1. hexagonal SmCuAl intermetallic [P$\bar{6}$2m, #189]: r²SCAN energy above hull 0.0 meV/atom
2. tetragonal TaNb$_3$Mn$_4$ intermetallic [P4/mmm, #123]: r²SCAN energy above hull 47 meV/atom
3. monoclinic Zr$_3$Zn$_4$In$_2$ intermetallic [C2/m, #12]: r²SCAN energy above hull 29 meV/atom
4. Cs₄Pr₆OsI₁₃ [C2/m]: r²SCAN+rVV10 (remark: 4f levels left out) energy above hull 0.0 meV/atom, net moment without 4f moments 0.00 μB per formula unit, formation energy with spin-orbit coupling -1.530 eV/atom
5. monoclinic Ba$_6$IrSe$_2$I$_3$ [C2/m, #12]: r²SCAN+rVV10 energy above hull 0.0 meV/atom, cohesive energy 4.24 eV/atom, density 5.42 g/cm³, formation energy with spin-orbit coupling -1.663 eV/atom
6. tetragonal PtIn$_4$Ga intermetallic [I4$_1$/amd, #141]: r²SCAN energy above hull 5 meV/atom
7. rhombohedral sodium neptunium technetium nitride Na$_4$Np$_3$TcN$_8$ [R$\bar{3}$m, #166]: r²SCAN energy above hull 76 meV/atom
8. tetragonal Ti$_3$VFe$_2$ intermetallic [P4/mmm, #123]: r²SCAN energy above hull 9 meV/atom, states at Fermi level 0.44 per eV per atom, unenhanced Sommerfeld coefficient 6.24 mJ/(mol K²), density 6.03 g/cm³
9. VW2Al [P42/mmc]: r²SCAN energy above hull 40 meV/atom
10. PrCo4B4 [P42/n]: r²SCAN energy above hull 0.0 meV/atom, states at Fermi level 0.23 per eV per atom, unenhanced Sommerfeld coefficient 4.95 mJ/(mol K²), net moment without 4f moments 3 μB per formula unit
11. Cs6Br5 [C2/m]: r²SCAN+rVV10 energy above hull 54 meV/atom, cohesive energy 2.92 eV/atom, density 3.49 g/cm³
12. monoclinic Ba$_6$IrTe$_2$I$_3$ [C2/m, #12]: r²SCAN+rVV10 energy above hull 4 meV/atom, cohesive energy 4.10 eV/atom, states at Fermi level 0.43 per eV per atom, unenhanced Sommerfeld coefficient 12.2 mJ/(mol K²), density 5.43 g/cm³, formation energy with spin-orbit coupling -1.562 eV/atom
13. monoclinic lanthanum zinc germanide La$_2$ZnGe [P2$_1$/m, #11]: r²SCAN energy above hull 50 meV/atom, cohesive energy 3.98 eV/atom, states at Fermi level 0.37 per eV per atom, unenhanced Sommerfeld coefficient 3.48 mJ/(mol K²)
14. cubic MgIn$_7$ intermetallic [Fm$\bar{3}$m, #225]: r²SCAN energy above hull 20 meV/atom
15. orthorhombic copper(I) dichromate [Fdd2, #43]: r²SCAN+U energy above hull 56 meV/atom
16. rhombohedral MgIn$_{12}$Ga$_7$ intermetallic [R$\bar{3}$, #148]: r²SCAN energy above hull 60 meV/atom